DFT results

When Al1 Ga1 In1 Sb3 in Cm, monoclinic is calculated with WC (remark: doubtful: it includes the strain energy of another functional's geometry), the heat of formation is -0.11 eV/atom.
When Zr4ZnCd in P4/nmm is calculated with PBEsol, the near-Fermi-level density of states (DOS, window half-width ≈ 0.4 eV) is 0.969 states/eV per atom.
We ran r2SCAN on Al1 Hf1 Sc1 in P6_3/mmc, hexagonal and found that its atomic volume is 20.3 Å^3/atom.
When Mo1 O5 Ta1 in P4/nmm, tetragonal is calculated with SCAN, the near-Fermi-level density of states (DOS, window half-width ≈ 0.4 eV) is 0.373 states/eV per atom.
When Au2 P1 Se1 in R-3m, rhombohedral is calculated with HSE06, the heat of formation is 0.24 eV/atom.
When InAs (F-43m) at ambient pressure is measured, the Young's modulus is 76 GPa (polycrystal). When InAs (zincblende, F-43m) at ambient pressure is measured, the shear modulus is 31.4 GPa (isotropic polycrystal average). When NaCl-type indium arsenide (at 1 GPa) is calculated with vdW-DF3-opt2, the near-Fermi-level density of states (DOS, window half-width ≈ 0.2 eV) is 0.586 states/eV per atom, the average band velocity magnitude at EF is 8.229 10⁵ m/s, the isotropic shear modulus μ (Hill approximation) is 28.64 GPa, the modulus of elasticity (Hill average) is 75.56 GPa, the elastic constant C11 is 147.7 GPa and the elastic constant C12 is 30.46 GPa.
We ran HSE06 on Ag5 Al2 in I4/mmm, tetragonal (remark: without LO-TO splitting) and found that its highest Γ-point phonon frequency is 221 cm-1.
When C14H8Se2 in P21/c (+1% biaxial strain in the (100) plane) is calculated with B3PW91, the calculated lowest direct bandgap is 3.602 eV.